Calculated properties

compound; system; functional; remark; reverse H/D kinetic isotope effect at 125 °C; reverse H/D kinetic isotope effect at 400 °C
In dangling bond (back-bonded to two P and one O) near the HfO2/In-terminated InP(001) interface; 0.9 Å into the InP from interface 2, the lower cation-terminated (001) face of InP against HfO2, total charge +1, reaction: In-H → bare In + H in a nearby bond; r2SCAN + harmonic transition-state theory; "one path at one site in one model; more than one step, with one saddle converged; the products have a lower arrangement; only H's modes are counted; no tunnelling; not checked against measurements"; 1.9; 1.6
a Si dangling bond (backed by three Si) near the interface of SiO2 on Si(001); 0.7 Å into the Si from interface 2, total charge +1, reaction: Si-H → bare Si + H on a nearby anion; r2SCAN + harmonic transition-state theory; "one path at one site in one model; only H's modes are counted; no tunnelling; the same calculation in HSE06 missed its lab check"; 5.5; 2.9